DFT results

r2SCAN gives Ni substituting for Si at the (114)[1-10] symmetric tilt grain boundary in C11b WSi2 (substituting on the most open Si site, one solute atom per 0.82 nm²) (remark: not checked against measurements) a segregation energy relative to a substitutional site in bulk WSi2 (negative = favorable segregation) of -0.83 eV.